First-principles data

When the (100) facet of Mo2CSi (#31) (4.5 Å thin film) is calculated with SevenNet-0 (machine-learned potential), the surface energy γ is 2.44 J/m2.
We ran r²SCAN+SOC on the (110) facet of HfTiGe2Si2 (#22) (4.4 Å thin film) (remark: doubtful: it includes the strain energy of another functional's geometry) and found that its surface energy γ is 1.39 J/m2.
We ran PBE on the (010) facet of YScInN3 (#44) (7.1 Å thin film) and found that its surface energy γ is 0.90 J/m2.
We ran PET-MAD-S 1.6 (machine-learned potential) on the (10-10) facet of MgPb (#166) (9.3 Å thin film) and found that its surface energy γ is 0.50 J/m2.
We ran PBE on the (010) facet of Ga3PAs2 (#44) (12.0 Å thin film) and found that its surface energy γ is 0.57 J/m2.
When the (110) surface of RuIr (P4/mmm) (3.8 Å film) is calculated with SevenNet-l3i5 (machine-learned potential), the surface energy γ is 1.94 J/m2.
When the (10-10) surface of hcp Ru (P63/mmc) (4.7 Å film) is calculated with LDA (VWN) (remark: doubtful: it includes the strain energy of another functional's geometry), the surface energy γ is 3.40 J/m2.
We ran PBE on the (100) facet of SnSi2CGe2 (#44) (3.6 Å thin film) (remark: doubtful: it includes the strain energy of another functional's geometry) and found that its surface energy γ is 0.58 J/m2.